Calculated properties

Calculations on GaAlAsSb [Pmc2_1, no. 26] (+1% biaxial strain parallel to (100)) with PBEsol+D3(BJ) yield an atomic volume of 25.4 Å³/atom.